Compound & System & Theory & Remark & Energy of the transition state with respect to the separated reactants (free molecule and glass) [eV] & Reaction barrier measured from the molecule's most stable state beside the bond [eV] \\
\hline
Nb$_{2}$O$_{5}$ in the amorphous state & reaction Nb-O + HBr → Nb-Br + H-O of one molecule with one Nb-O bond, for one representative 1.94 Å Nb–O bond, attacked Nb coordinated by 7 O, leaving O by 2 Nb, Nb–O–Nb angle 166° & r2SCAN on r2SCAN+rVV10 geometries & barely checked against measurements; a learned potential made the glass; probably about 0.2 eV too low, to judge by coupled cluster on molecules; the search is unsure in glasses with a metal; the attacked bond doesn't fully break & 1.52 & 0.18 \\